{"compound": "vacuum-separated ZrO2 (011) slab containing 12 cation planes and constructed from the non-centrosymmetric orthorhombic structure (space group Pca2_1)", "system": "polar axis ∥ c, adsorbate-free, P+ and P− faces refer to the as-cut slab", "method": "r2SCAN+rVV10", "remark": "not checked against measurements", "energy of the crystal that it was cut from relative to the bulk monoclinic (P21/c) phase [meV per cation]": 34.8}
{"compound": "unsupported 6-cation-layer HfO2 (110) slab cleaved from the tetragonal P42/nmc phase", "system": "1 O replaced with 1 NH per face per 26 Å² surface unit cell, indices based on a 3.6 × 3.6 × 5.2 Å unit cell", "method": "r2SCAN on r2SCAN+rVV10 geometries", "remark": "not checked against measurements", "energy of the crystal that it was cut from relative to the bulk monoclinic (P21/c) phase [meV per cation]": 147.5}
{"compound": "a free-standing (001) film of 6 cation layers cut from tetragonal (P42/nmc) Hf0.5Zr0.5O2", "system": "indexed on a 3.6 × 3.6 × 5.2 Å cell, Hf and Zr in alternate planes, with 2 × (O replaced by 2 F) on each face per 26 Å² cell", "method": "r2SCAN+rVV10", "remark": "not checked against measurements", "energy of the crystal that it was cut from relative to the bulk monoclinic (P21/c) phase [meV per cation]": 94.5}